Task: estimate the r2SCAN on r2SCAN+rVV10 geometries result for an isolated slab with 2 metal-atom layers built from bulk P21/c Hf0.5Zr0.5O2 in the (001) orientation (Hf and Zr in alternate planes, with 2 H2O taken up on each face per 27 Å² cell) (remark: the same calculation in r2SCAN+rVV10 missed its lab check).
Answer: surface formation energy (mean of both faces, relative to the crystal and free H2O at 0 K) -0.07 J/m^2 and ΔE_ads per H2O vs. the bare slab (exothermic if negative) -1.636 eV

Q: What does r2SCAN+rVV10 give for a slab model of the orthorhombic Pbcn HfO2 (111) surface (free-standing, 8 cation layers) (indexed on a 4.9 × 5.7 × 5.2 Å cell, bare) (remark: not checked against measurements)?
A: The surface formation energy (mean of both faces) is 1.71 J/m^2, the relative energy ΔE referenced to monoclinic P21/c bulk is 440.8 meV per cation, the energy of the uncleaved crystal above the bulk monoclinic phase (space group P21/c) is 120.4 meV per cation and the absolute value of the vacuum-level discontinuity across the film is 0.00 eV.

Q: What does LDA on r2SCAN+rVV10 geometries give for an unsupported 6-cation-layer (101) slab cleaved from ferroelectric o-ZrO2 (Pca21) (polar axis c, with 3 H2O taken up on each face and 1 × (H⁺ taken off on the positive face and H⁺ added on the negative face) per 37 Å² cell) (remark: not checked against measurements)?
A: The surface formation energy (mean of both faces, relative to the crystal and free H2O at 0 K) is -0.45 J/m^2, the excess energy over the bulk monoclinic (P21/c) polymorph and free H2O molecules at 0 K is -132.7 meV per cation, the energy of the uncleaved crystal above the bulk monoclinic phase (space group P21/c) is 40.1 meV per cation and the ΔE_ads per cell for H2O on the clean film (negative for exothermic adsorption) is -10.965 eV.

Q: What does LDA on r2SCAN+rVV10 geometries give for free-standing wz-GaN(11-20) (bulk space group P6_3mc, thickness of 7 cation layers) (bare) (remark: not checked against measurements)?
A: The surface formation energy (mean of both faces) is 2.04 J/m^2, the total energy minus that of bulk wurtzite (B4, P63mc) is 521.1 meV per cation and the absolute value of the vacuum-level discontinuity across the film is 0.00 eV.